gas-phase reaction GeH2Cl2 → GeH2Cl + Cl by PBE0-D3(BJ) => bond strength as the dissociation enthalpy at T = 298 K 394.1 kJ/mol, ΔS of reaction at T = 298 K and p = 1 bar 140 J/(mol K)